First-principles data

| Crystal | Symmetry | Functional | Result |
|---|---|---|---|
| trigonal MgH$_6$F$_8$ | P-3 | r2SCAN+rVV10 | net magnetic moment μ 0.00 Bohr magnetons per atom |
| CrTeI | Imma | r2SCAN+rVV10 | maximum atomic magnetic moment μ$_{max}$ 3.27 μB; saturation magnetization 0.40 T; magnitude of the spin polarisation of the Fermi-level density of states 91 %; FM stabilisation energy against the most favourable competing order 29.7 meV per magnetic atom |
| tetragonal Ag$_2$LuSi$_2$ | I4/mmm | r²SCAN | cell volume per atom 17.9 Å^3/atom |
| cubic Ru$_4$AcSb$_{12}$ | Im-3 | r²SCAN | cell volume per atom 24.1 Å^3/atom |